Simulation summary

Crystal & Space group & System & Functional & Remark & Result \\
\hline
Ag$_{2}$GeSeTe$_{2}$ & Cm, no. 8 & - & optB88-vdW & - & calculated electronic gap between occupied and empty levels 0.000 eV \\
MgZn6Te7 & R3m & neutral Zn vacancy (site 6 of 6), 42-atom cell & hybrid DFT (HSE06) & - & calculated electronic gap between occupied and empty levels 0.000 eV \\
InTeH & P1, no. 1 & Ge$_{In}$ (site 2 of 2), substituted fraction x = 1/8 & rVV10 & - & calculated electronic gap between occupied and empty levels 0.000 eV \\
Li2BaTiO4 & I-42m & neutral Ti vacancy, 32-atom cell & hybrid DFT (HSE06) & - & calculated electronic gap between occupied and empty levels 2.558 eV; net spin magnetic moment per cell 4 μB; highest spin magnetic moment among all atomic sites 0.760 μB \\
Ta$_{2}$VO$_{6}$ & P4$_{2}$/mnm, no. 136 & Nb$_{V}$, substituted fraction x = 1/4 & r2SCAN+rVV10 & not the ground state & calculated electronic gap between occupied and empty levels 0.000 eV \\
MgAuCuO4 & Imma & - & HSE12 & - & calculated electronic gap between occupied and empty levels 1.955 eV \\
LiMnSb & P4/nmm, no. 129 & neutral V$_{Sb}$, 24-atom supercell & DFT-PBEsol & - & calculated electronic gap between occupied and empty levels 0.000 eV \\
stannite Cu$_{2}$HgGeS$_{4}$ & - & Pt$_{Ge}$, substituted fraction x = 1/4 & DFT (r2SCAN) & - & calculated electronic gap between occupied and empty levels 0.000 eV \\
PbSnS$_{2}$ & P-1, no. 2 & Au$_{Sn}$, substituted fraction x = 1/8 & DFT (r2SCAN) & - & calculated electronic gap between occupied and empty levels 0.000 eV \\
Si$_{7}$C & I-42m, no. 121 & neutral V$_{Si}$ (site 1 of 3), 32-atom supercell & SOGGA & - & calculated electronic gap between occupied and empty levels 0.000 eV \\
In$_{4}$PAs$_{2}$Sb & P-4m2, no. 115 & C$_{P}$, substituted fraction x = 1/4 & DFT-PBEsol & - & calculated electronic gap between occupied and empty levels 0.000 eV \\
SrCu3O4 & Cmmm & neutral Cu interstitial, 32-atom cell & BEEF-vdW & - & calculated electronic gap between occupied and empty levels 0.000 eV \\